r²SCAN+rVV10 predicts that Cs1 Eu1 I3 (Pnma) has an elastic shear modulus of 7 GPa and an elastic modulus of 17 GPa.
r²SCAN gives As4 Cd1 Y5 (I4/m) an elastic shear modulus of 32 GPa and an elastic modulus of 84 GPa.
r²SCAN gives B4 Be2 Ti5 (Immm) an elastic shear modulus of 148 GPa and an elastic modulus of 343 GPa.
r²SCAN gives Pd6 Sb1 Sn1 (Fm-3m) an elastic shear modulus of 54 GPa and an elastic modulus of 146 GPa.
r²SCAN predicts that S4 Tl1 V2 (Imm2) has an elastic shear modulus of 27 GPa and an elastic modulus of 69 GPa.
r²SCAN predicts that B2 Be2 Hf1 Nb1 (P63/mmc) has an elastic shear modulus of 200 GPa and an elastic modulus of 455 GPa.
r²SCAN gives NaLi2YP2 (P-3m1) an elastic shear modulus of 47.7 GPa and an elastic modulus of 108 GPa.
r²SCAN gives Co1 Fe1 Ge1 Ti1 (P4/nmm) (non-spin-polarized) an elastic shear modulus of 97 GPa and an elastic modulus of 255 GPa.
r²SCAN predicts that Cu3PS4 (Pmn21) has an elastic shear modulus of 39 GPa and an elastic modulus of 102 GPa.
r²SCAN+rVV10 predicts that SrTh2GeSe3 (Cc) has an elastic shear modulus of 40 GPa and an elastic modulus of 101 GPa.
r²SCAN gives TiVB4 (P6/mmm) an elastic shear modulus of 262.3 GPa and an elastic modulus of 598 GPa.
r²SCAN gives MoPt2-type VPt2 (Immm) an elastic shear modulus of 122 GPa and an elastic modulus of 318 GPa.
r²SCAN predicts that Au5 Cu2 In3 Pd2 (P4/mmm) has an elastic shear modulus of 22 GPa and an elastic modulus of 63 GPa.
r²SCAN gives Pd1 Si1 Zr1 (Pnma) an elastic shear modulus of 98 GPa and an elastic modulus of 246 GPa.
GGA-PBE predicts that ErMoB4 (Cmmm) has an elastic shear modulus of 191 GPa and an elastic modulus of 444 GPa.
r²SCAN predicts that B1 Hg1 Ti1 (P63/mmc) has an elastic shear modulus of 65 GPa and an elastic modulus of 167 GPa.